Crystal & Space group & System & Functional & Remark & Result \\
\hline
gaseous SiHFI2 & - & name: fluorodiiodosilane & ωB97M-V//ωB97X-D3(BJ) & - & I 5p weight in the hole orbital created by vertical ionization 99 %; rms radius of the hole orbital for vertical ionization 2.5 Å \\
MoOCl4···Si(NH2)(OSiH3)3 pre-reactive complex leading to Mo(OSi(OSiH3)3)(NH2)Cl4 in the gas phase & - & singlet; second reactant: a molecular model of an amino group on oxide; surface modeled: silicon oxynitride & ωB97X-D3(BJ) & - & distance between the Si and N atoms whose bond is broken in the reaction 1.77 Å; Mayer bond order of the Si–N bond broken in the reaction 0.98; Mo–N separation for the bond created by the reaction 2.27 Å; Mayer bond order for the molybdenum–nitrogen bond established in the course of the reaction 0.50; Si–O separation for the bond created by the reaction 3.00 Å; Mayer bond order for the silicon–oxygen bond established in the course of the reaction 0.02 \\
tetragonal Pt8Al21 intermetallic & No. 88 & - & rev-vdW-DF2 & - & volume 15.7 Å^3/atom \\
ZnEt2 adsorbed on bare MgO(100) & - & coverage 0.71 per nm², intact & RPBE-D3//r2SCAN+rVV10 & not checked against measurements & adsorption energy, negative when adsorption is favourable -0.85 eV \\